{"compound": "Hf₂FeP₂", "space_group": "P3̄m1, #164", "method": "r2SCAN+rVV10", "atomic volume [Å³ per atom]": 15.5}
{"compound": "SrEuAuAs", "space_group": "F4̄3m, #216", "method": "DFT (PBE)", "atomic volume [Å³ per atom]": 27.0}